## monoclinic ZrO2 (P21/c), Rh on Zr's site, net spin 3 μB at charge +2 and 2 μB at charge +1
HISS results
remark: the same atoms are lower as another defect; the host also self-traps holes; such values missed their lab check
Franck-Condon photoionization energy for hole release from charge +2: 2.05 eV